La2Ir3Hg (R-3m, no. 166) was studied in HSE12s, where its V/N equals 20.0 Å³ per atom.
Within PET-OMat-S (machine-learned potential), Zr2Co2Al (P4/mbm) is found to have a V/N of 16.1 Å³ per atom.
Within rVV10, TaNbCSe2 (Cm, no. 8) is found to have a V/N of 17.9 Å³ per atom.
YRhZn3Cd (R3m, no. 160) was studied in DFT-PBEsol, where its V/N equals 16.4 Å³ per atom.
Cs2RbAg3As2 (R-3m, no. 166) was studied in hybrid DFT (HSE06), where its V/N equals 33.6 Å³ per atom.
Mg4CdHgZn2Se8 (Pm, no. 6) was studied in MACE-MPA-0 (machine-learned potential), where its V/N equals 27.1 Å³ per atom.
Cu2ZnBr4 (P-42m) was studied in BLYP, where its V/N equals 27.4 Å³ per atom.
Within DFT-PBEsol, Fr4K2ICl5 (P-3m1, no. 164) is found to have a V/N of 41.1 Å³ per atom.
Ir5RhSn8 (P1) was studied in DFT-PBEsol, where its V/N equals 19.7 Å³ per atom.
Bi4Se4I3Cl (Pm) was studied in DFT-PBEsol, where its V/N equals 31.3 Å³ per atom.
Ag6AsPO6 (R3, no. 146) was studied in DFT-PBEsol, where its V/N equals 13.6 Å³ per atom.
Within BEEF-vdW, Sr2IrPtSn4 (Amm2) is found to have a V/N of 25.7 Å³ per atom.